With LAK on r²SCAN geometries, we obtain for an H atom (neighbours Ga at 1.58 Å (which has 3 O); nearest O at 2.76 and 2.87 Å) at an O vacancy holding one H (charge -1; as H on metal; the missing O was bonded to 2 In and 1 Ga; nearest metals Ga at 2.0 Å, In at 2.6 Å, In at 2.9 Å, Ga at 2.9 Å and Zn at 3.3 Å) in InGaZnO4 (amorphous, low density, 5.53 g/cm³) (remark: such values missed their lab check, which had only other elements; a learned potential made the glass; metals trap two of the electrons, and in HSE06 such forms are almost never as stable as charge +1) a ²H quadrupole coupling constant C_Q of 0.069 MHz and an electric field gradient asymmetry parameter of 0.13.

With r²SCAN+rVV10, we obtain for Ca-doped Sr2TiO4 (Ruddlesden-Popper phase, 4 Sr replaced per 4 formula units) (lowest arrangement found, stress-free, space group P-421m) (remark: not checked against measurements) a fractional contribution of oxygen to the valence band edge of 0.96 and a Ti contribution to the conduction band minimum of 0.94.

Calculations on an interstitial Ba atom in organosilicate glass (SiCOH) with 25% CH2 bridges (charge 0, mean over cells' lowest sites) with HSE06 on r²SCAN geometries (remark: not checked against measurements; the glass is a bond-switching model) yield a solution energy with a gas-phase Ba atom as reference of -1.71 eV.

With HSE06 on r²SCAN geometries, we obtain for an O atom (bonded to 2 Ga and 1 Zn; to 2 Ga and 2 Zn without the defect; 3.86 Å from the defect) at an O vacancy holding one H (charge +1; as H on metal; the missing O was bonded to 1 In and 2 Zn; nearest metals Zn at 1.8 Å, In at 2.0 Å, Zn at 3.0 Å, Zn at 3.1 Å and Ga at 3.1 Å) in amorphous indium gallium zinc oxide with an atomic ratio of In:Ga:Zn = 1:1:4 (remark: such values missed their lab check; a learned potential made the glass) an oxygen-17 quadrupolar coupling C_Q of 5.70 MHz.

Calculations on SiCl4 on β-Si3N4(0001) terminated by 6.0 Si-H plus 6.0 NH per nm² (coverage 0.67 per nm², intact) with r²SCAN+rVV10 yield a surface preparation energy (distortion to the adsorption geometry) of 0.00 eV, a deformation energy of the adsorbate of 0.00 eV, an interaction energy between the distorted adsorbate and distorted surface of -0.38 eV, a change in nonlocal dispersion energy on adsorption of -0.28 eV, an adsorption ΔZPE of 0.01 eV and a top harmonic vibrational wavenumber of the adsorbate of 616 1/cm.

With RPBE on r²SCAN geometries, we obtain for slip by 1/2[1-10] on (111) in NiSi2 (Fm-3m) (between atomic planes 1.52 Å apart, under 2% compressive biaxial strain in the plane) (remark: not checked against measurements) an unstable stacking energy, atoms relaxed only perpendicular to the fault plane of 885 mJ/m².

With ωB97M-V//ωB97X-D3(BJ), we obtain for the gas-phase dissociation ZnCl(OSiH3) → Zn(OSiH3) + Cl (remark: not checked against measurements) a bond cleavage energy at 0 K of 4.48 eV.

Calculations on a free-standing (11-20) nanofilm (thickness 0.49 nm) of MoP (P-6m2) (3 atomic layers) with PBEsol on rescaled r²SCAN geometries (remark: this method missed its lab check on elements' work functions) yield a workfunction ϕ of 4.78 eV.

Calculations on the reaction B-O + HF → B-F + H-O of one molecule with one B-O bond in borosilicate glass with four B to 15 Si (modelled as Si30B8O72) (at one 1.36 Å bond picked as typical, with the attacked B bonded to 3 O, and the leaving O to 1 B and 1 Si at an angle of 143° to the bond) with rev-vdW-DF2 on r²SCAN+rVV10 geometries (remark: barely checked against measurements; the glass is a bond-switching model; probably about 0.2 eV too low, to judge by coupled cluster on molecules) yield a reaction barrier measured from the free molecule and the empty glass of 0.65 eV and a reaction barrier measured from the molecule's most stable state beside the bond of 0.98 eV.

Calculations on the electron-induced cleavage of a free W(CO)2(PH3) molecule into neutral W(CO)(PH3), the CO⁺ fragment ion and 2 outgoing electrons with CCSD(T)//ωB97X-D3(BJ) (remark: not checked against measurements; some of this molecule's thresholds have a large triples correction) yield a thermodynamic threshold (T = 0 K) of 16.72 eV.

With scalar-relativistic LDA, we obtain for the B + Ba system (two neutral atoms in free space) (lowest electronic state found, relative to the separate atoms) (remark: not checked against measurements) a potential energy of interaction with the atoms 1 Å apart of 60.64 eV, a potential energy of interaction with the atoms 1.1 Å apart of 39.48 eV, a potential energy of interaction with the atoms 1.2 Å apart of 25.29 eV, a potential energy of interaction with the atoms 1.3 Å apart of 16.03 eV, a potential energy of interaction with the atoms 1.4 Å apart of 10.07 eV and a potential energy of interaction with the atoms 1.5 Å apart of 6.175 eV.

Calculations on PF2* on Rh(211) with rev-vdW-DF2 yield a q_Bader(ads) of 0.10 e, a work-function difference between the surface with and without the adsorbate, one adsorbate per 1.07 nm² of 0.32 eV and a top harmonic vibrational frequency of the adsorbed species of 813 1/cm.

With ωB97M-V/SMD//B3LYP-D4, we obtain for the aqueous SiH(GeH3)2-GeH3 + OH⁻ reaction (Si–Ge cleavage, SiGe cluster model) (3 further explicit waters, etchant at 1 mol/L, associative path) (remark: this method missed its lab check; ωB97M-V's barriers for Ge and SiGe are far above those from measured etch rates) a Gibbs free energy of activation ΔG‡ at 25 °C for the greatest climb from the reactants or any previously reached minimum of 54.6 kJ/mol, a log10 k (Eyring, per bond, k in s⁻¹, 25 °C, 1 M etchant) of 3.2 and a log10 of the bimolecular Eyring rate constant per bond (L mol⁻¹ s⁻¹, 25 °C, dilute limit) of 3.2.

Calculations on SiH3(NiPr2)/O-terminated TiN(111), the O filling every site of the would-be next N layer (coverage 1.08 per nm², intact) with rev-vdW-DF2 (remark: an idealized termination; at best metastable, as a reacted form is lower in r2SCAN+rVV10; a bond of the surface opens) yield a shortest bond from adsorbate N to surface Ti of 2.17 Å.

With LAK with a full core hole on r²SCAN geometries, we obtain for an O atom (of a hydroxyl; neighbours Zn at 2.02 Å (which has 5 O), Zn at 2.19 Å (4 O), In at 2.21 Å (5 O); H at 0.978 Å; 0.98 Å from the defect) at interstitial H (charge +1; as a hydroxyl; nearest metals Zn at 2.3 Å, Ga at 2.5 Å, In at 2.7 Å, Zn at 2.8 Å and Ga at 3.0 Å) in amorphous indium gallium zinc oxide with an atomic ratio of In:Ga:Zn = 1:2:1 (1 eV broadening, energy scale calibrated to ZnO's measured peak) (remark: such values missed their lab check; a learned potential made the glass; includes a lasting rearrangement of the glass) a leading-edge position of the O K-edge XAS at σ_abs = 0.25 Mb of 533.72 eV, an O K-edge absorption centroid position in the 528–548 eV window of 539.44 eV, an O K-edge NEXAFS peak position (1st of 2) of 536.9 eV and an energy of the 2nd of 2 peaks in the O K-edge XANES of 546.4 eV.

Calculations on the Li + N system (two neutral atoms in free space) (lowest electronic state found, positive if the N end is positive) with scalar-relativistic r²SCAN yield a dipole moment with the atoms 0.25 Å apart of -1.38 D, a dipole moment with the atoms 0.3 Å apart of -1.68 D, a dipole moment with the atoms 0.35 Å apart of -1.95 D, a dipole moment with the atoms 0.4 Å apart of -2.21 D, a dipole moment with the atoms 0.45 Å apart of -2.44 D and a dipole moment with the atoms 0.5 Å apart of -2.63 D.